Calculated properties

Calculations on F-43m AlSb containing 5.4×10²⁰ cm⁻³ of Cd_Al defects (3.12% of Al sites) (periodically arranged neutral impurities, cell dimensions from r2SCAN+rVV10 for the undoped crystal, no spin-orbit interaction) with r²SCAN (remark: not checked against measurements) yield a Fermi velocity relative to that of the undoped band, corrected for supercell zone folding of 0.98, a Bloch spectral weight of the unfolded band at the Fermi level E_F of 82 %, a projection of the band onto Cd atoms at the Fermi surface of 3.2 % and a wavefunction weight of the undoped band on the replaced atom at k_F of 0.4 %.
Calculations on cubic BN (F-43m) doped with Si on 3.12% of the N sites (2.7×10²¹ cm⁻³) (neutral dopant in a 3m configuration, repeated periodically, cell clamped at the dopant-free r2SCAN lattice, SO coupling ignored) with HSE06 on r²SCAN geometries (remark: not checked against measurements; another form is close in energy, and other methods may prefer it) yield a ratio of doped to undoped valence-band velocity, folding-corrected, at the level for one hole per dopant of 0.82, a fraction of spectral weight preserved in the unfolded valence band at the energy that one hole per impurity atom would reach of 68 %, a share of the band on Si in the valence band at the level that one hole per dopant would reach of 1.4 % and a share of the band on the replaced atom before doping, valence band, at the level that one hole per dopant would reach of 2.6 %.
Calculations on GaAlAs2 (P-4m2) doped with magnesium to 3.4×10²⁰ cm⁻³ (3.12% of the aluminum sites) (long-range-ordered alloy, regularly spaced neutral dopants, constrained to the pristine r2SCAN cell, no SO coupling) with r²SCAN (remark: not checked against measurements) yield a Fermi velocity relative to that of the undoped band, corrected for supercell zone folding of 0.94, a Bloch spectral weight of the unfolded band at the Fermi level E_F of 90 %, a projection of the band onto Mg atoms at the Fermi surface of 0.6 % and a wavefunction weight of the undoped band on the replaced atom at k_F of 0.2 %.
With r²SCAN, we obtain for F-43m InAs containing 2.8×10²⁰ cm⁻³ of Hg_In defects (1.56% of In sites) (periodically arranged neutral impurities, cell dimensions from r2SCAN+rVV10 for the undoped crystal, no spin-orbit interaction) (remark: not checked against measurements) a Fermi velocity relative to that of the undoped band, corrected for supercell zone folding of 0.96, a Bloch spectral weight of the unfolded band at the Fermi level E_F of 89 %, a projection of the band onto Hg atoms at the Fermi surface of 3.0 % and a wavefunction weight of the undoped band on the replaced atom at k_F of 0.4 %.
With r²SCAN, we obtain for F-43m InSb containing 2.3×10²⁰ cm⁻³ of Sn_In defects (1.56% of In sites) (periodically arranged neutral impurities, cell dimensions from r2SCAN+rVV10 for the undoped crystal, no spin-orbit interaction) (remark: not checked against measurements) a Fermi velocity relative to that of the undoped band, corrected for supercell zone folding of 1.01, a Bloch spectral weight of the unfolded band at the Fermi level E_F of 96 %, a projection of the band onto Sn atoms at the Fermi surface of 2.8 % and a wavefunction weight of the undoped band on the replaced atom at k_F of 0.8 %.
With LAK on r²SCAN+rVV10 geometries, we obtain for tellurium-doped 2H-MoSe2 (P63/mmc) at a doping concentration of 2.0×10²¹ cm⁻³ (6.25% of Se sites) (layered crystal in bulk form, neutral dopant superlattice, r2SCAN+rVV10 cell parameters of the undoped host, SOC excluded) (remark: not checked against measurements) a conduction band velocity normalized to the undoped band's at the level one electron per dopant would reach (corrected for the dopant array's band folding) of 1, an unfolded conduction band (CB) weight at the Fermi level for an electron density equal to the dopant density of 97 %, a Te character of the CB (at E_F for 1 e⁻ per dopant) of 1.8 % and a projected weight of the undoped conduction band on the atom to be replaced, at the level one electron per dopant would reach of 1.0 %.
With TASK on r²SCAN geometries, we obtain for F-43m AlAs containing 6.8×10²⁰ cm⁻³ of Ge_Al defects (3.12% of Al sites) (non-SOC calculation, ordered array of neutral impurities, host at its undoped r2SCAN lattice constants) (remark: not checked against measurements) a conduction band velocity normalized to the undoped band's at the level one electron per dopant would reach (corrected for the dopant array's band folding) of 0.98, an unfolded conduction band (CB) weight at the Fermi level for an electron density equal to the dopant density of 92 %, a Ge character of the CB (at E_F for 1 e⁻ per dopant) of 7.6 % and a projected weight of the undoped conduction band on the atom to be replaced, at the level one electron per dopant would reach of 1.7 %.
Calculations on W-doped MgZnO2 (Pmc2₁) with 3.12% of the Mg sites replaced by W (6.6×10²⁰ cm⁻³) (long-range-ordered alloy, q = 0 dopant with periodic images, r2SCAN lattice of the undoped host, site point group m, no SOC) with TASK on r²SCAN geometries (remark: not checked against measurements; another form is close in energy, and other methods may prefer it) yield a Fermi velocity relative to that of the undoped band, corrected for supercell zone folding of 0.93, a Bloch spectral weight of the unfolded band at the Fermi level E_F of 86 %, a projection of the band onto W atoms at the Fermi surface of 7.7 % and a wavefunction weight of the undoped band on the replaced atom at k_F of 0.3 %.
Calculations on ZnSe (F-43m) with I on 3.12% of the Se sites (6.9×10²⁰ cm⁻³) (periodic array of neutral dopants, at the undoped r2SCAN lattice, no spin-orbit coupling) with LAK on r²SCAN geometries (remark: not checked against measurements) yield a Fermi velocity relative to that of the undoped band, corrected for supercell zone folding of 0.99, a Bloch spectral weight of the unfolded band at the Fermi level E_F of 96 %, a projection of the band onto I atoms at the Fermi surface of 1.1 % and a wavefunction weight of the undoped band on the replaced atom at k_F of 1.7 %.
With TASK on r²SCAN geometries, we obtain for cubic BN (F-43m) doped with Be on 1.56% of the B sites (1.3×10²¹ cm⁻³) (non-SOC calculation, ordered array of neutral impurities, host at its undoped r2SCAN lattice constants) (remark: not checked against measurements) a Fermi velocity relative to that of the undoped band, corrected for supercell zone folding of 0.93, a Bloch spectral weight of the unfolded band at the Fermi level E_F of 89 %, a projection of the band onto Be atoms at the Fermi surface of 1.7 % and a wavefunction weight of the undoped band on the replaced atom at k_F of 0.2 %.
Calculations on GaAlAs2 (P-4m2) doped with cadmium to 3.4×10²⁰ cm⁻³ (3.12% of the aluminum sites) (long-range-ordered alloy, regularly spaced neutral dopants, constrained to the pristine r2SCAN cell, no SO coupling) with LAK on r²SCAN geometries (remark: not checked against measurements) yield a Fermi velocity relative to that of the undoped band, corrected for supercell zone folding of 0.86, a Bloch spectral weight of the unfolded band at the Fermi level E_F of 71 %, a projection of the band onto Cd atoms at the Fermi surface of 5.1 % and a wavefunction weight of the undoped band on the replaced atom at k_F of 0.3 %.
With LAK on r²SCAN geometries, we obtain for β-Ga2O3 (space group C2/m) doped with 6.3×10²⁰ cm⁻³ As substituting for 1.67% of the Ga (periodically repeated neutral dopants, site with 6 O neighbors and point symmetry m, r2SCAN lattice constants of the pristine host, no SOC) (remark: not checked against measurements; another form is close in energy, and other methods may prefer it) a conduction band velocity normalized to the undoped band's at the level one electron per dopant would reach (corrected for the dopant array's band folding) of 0.96, an unfolded conduction band (CB) weight at the Fermi level for an electron density equal to the dopant density of 93 %, an As character of the CB (at E_F for 1 e⁻ per dopant) of 1.0 % and a projected weight of the undoped conduction band on the atom to be replaced, at the level one electron per dopant would reach of 0.9 %.
Calculations on germanium (space group Fd-3m) with a substitutional zinc concentration of 1.4×10²¹ atoms/cm³ (3.12 at.%) (periodic arrangement of neutral dopant atoms, undoped bulk r2SCAN cell dimensions, without spin-orbit coupling, E_CBM evaluated at L) with r²SCAN (remark: not checked against measurements; the mass is rough, as the band is strongly mixed) yield a Fermi velocity relative to that of the undoped band, corrected for supercell zone folding of 0.99.
With LAK on r²SCAN geometries, we obtain for F-43m InSb containing 2.3×10²⁰ cm⁻³ of Te_Sb defects (1.56% of Sb sites) (periodically arranged neutral impurities, cell dimensions from r2SCAN+rVV10 for the undoped crystal, no spin-orbit interaction) (remark: not checked against measurements) a Fermi velocity relative to that of the undoped band, corrected for supercell zone folding of 0.98, a Bloch spectral weight of the unfolded band at the Fermi level E_F of 98 %, a projection of the band onto Te atoms at the Fermi surface of 1.3 % and a wavefunction weight of the undoped band on the replaced atom at k_F of 0.8 %.
With TASK on r²SCAN geometries, we obtain for rutile GeO2 (P42/mnm) with W at 6.25% of the Ge positions and a dopant density of 2.2 × 10²¹ /cm³ (neutral dopant array, unrelaxed cell (undoped r2SCAN lattice), site symmetry mmm, SOC off) (remark: not checked against measurements; another form is close in energy, and other methods may prefer it) a conduction band velocity normalized to the undoped band's at the level one electron per dopant would reach (corrected for the dopant array's band folding) of 0.85, an unfolded conduction band (CB) weight at the Fermi level for an electron density equal to the dopant density of 73 %, a W character of the CB (at E_F for 1 e⁻ per dopant) of 11 % and a projected weight of the undoped conduction band on the atom to be replaced, at the level one electron per dopant would reach of 3.5 %.
With r²SCAN, we obtain for R3m-phase InGaZnO4 doped on the Zn site at Re/(Re + Zn) = 11.1 at.% (1.4×10²¹ Re atoms/cm³) (structure with Ga and Zn occupying different layers, periodically repeated neutral dopant, undoped r2SCAN lattice parameters, site symmetry 1, scalar-relativistic) (remark: not checked against measurements; another form is close in energy, and other methods may prefer it) a Fermi velocity relative to that of the undoped band, corrected for supercell zone folding of 0.94, a Bloch spectral weight of the unfolded band at the Fermi level E_F of 91 %, a projection of the band onto Re atoms at the Fermi surface of 4.7 % and a wavefunction weight of the undoped band on the replaced atom at k_F of 0.8 %.
Calculations on SnO2 (space group P42/mnm) with 2.08% of the Sn atoms replaced by P (5.7×10²⁰ cm⁻³) (non-SOC calculation, ordered array of neutral impurities, host at its undoped r2SCAN lattice constants) with r²SCAN (remark: not checked against measurements) yield a Fermi velocity relative to that of the undoped band, corrected for supercell zone folding of 1.01, a Bloch spectral weight of the unfolded band at the Fermi level E_F of 97 %, a projection of the band onto P atoms at the Fermi surface of 1.5 % and a wavefunction weight of the undoped band on the replaced atom at k_F of 1.1 %.
Calculations on GaP (F-43m) with a substitutional silicon concentration of 1.5×10²¹ cm⁻³ (6.25% of the gallium sublattice) (non-SOC calculation, ordered array of neutral impurities, host at its undoped r2SCAN lattice constants) with r²SCAN (remark: not checked against measurements) yield a Fermi velocity relative to that of the undoped band, corrected for supercell zone folding of 0.99, a Bloch spectral weight of the unfolded band at the Fermi level E_F of 90 %, a projection of the band onto Si atoms at the Fermi surface of 6.4 % and a wavefunction weight of the undoped band on the replaced atom at k_F of 3.8 %.
Calculations on Si3Ge (P-4m2) with Ga on 1.56% of the Ge sites (1.9×10²⁰ cm⁻³) (ordered alloy, periodic array of neutral dopants, at the undoped r2SCAN lattice, no spin-orbit coupling) with r²SCAN (remark: not checked against measurements) yield a Fermi velocity relative to that of the undoped band, corrected for supercell zone folding of 0.99, a Bloch spectral weight of the unfolded band at the Fermi level E_F of 84 %, a projection of the band onto Ga atoms at the Fermi surface of 2.6 % and a wavefunction weight of the undoped band on the replaced atom at k_F of 0.6 %.
Calculations on 2H-MoTe2 (P63/mmc) with I on 1% of the Te sites (2.6×10²⁰ cm⁻³) (bulk layered crystal, periodic array of neutral dopants, at the undoped r2SCAN+rVV10 lattice, no spin-orbit coupling) with TASK on r²SCAN+rVV10 geometries (remark: not checked against measurements) yield a Fermi velocity relative to that of the undoped band, corrected for supercell zone folding of 1.02, a Bloch spectral weight of the unfolded band at the Fermi level E_F of 89 %, a projection of the band onto I atoms at the Fermi surface of 0.4 % and a wavefunction weight of the undoped band on the replaced atom at k_F of 0.2 %.
Calculations on BP (F-43m) with Se on 1.56% of the P sites (6.7×10²⁰ cm⁻³) (periodic array of neutral dopants, at the undoped r2SCAN lattice, no spin-orbit coupling) with TASK on r²SCAN geometries (remark: not checked against measurements) yield a Fermi velocity relative to that of the undoped band, corrected for supercell zone folding of 0.98, a Bloch spectral weight of the unfolded band at the Fermi level E_F of 95 %, a projection of the band onto Se atoms at the Fermi surface of 2.5 % and a wavefunction weight of the undoped band on the replaced atom at k_F of 1.0 %.
Calculations on cubic SrTiO3 (Pm-3m) with Ce on 6.25% of the Sr sites (1.0×10²¹ cm⁻³) (periodic array of neutral dopants, at the undoped r2SCAN lattice, no spin-orbit coupling) with r²SCAN (remark: not checked against measurements; forms that distort the whole host were lower) yield a Fermi velocity relative to that of the undoped band, corrected for supercell zone folding of 0.98, a Bloch spectral weight of the unfolded band at the Fermi level E_F of 98 %, a projection of the band onto Ce atoms at the Fermi surface of 0.9 % and a wavefunction weight of the undoped band on the replaced atom at k_F of 0.1 %.
Calculations on MgZnO2 (Pmc21) with 6.25% of the Mg sites occupied by Nb (1.3×10²¹ cm⁻³) (long-range-ordered alloy, regularly spaced neutral dopants, constrained to the pristine r2SCAN cell, no SO coupling) with LAK on r²SCAN geometries (remark: not checked against measurements) yield a Fermi velocity relative to that of the undoped band, corrected for supercell zone folding of 0.98, a Bloch spectral weight of the unfolded band at the Fermi level E_F of 96 %, a projection of the band onto Nb atoms at the Fermi surface of 2.4 % and a wavefunction weight of the undoped band on the replaced atom at k_F of 0.6 %.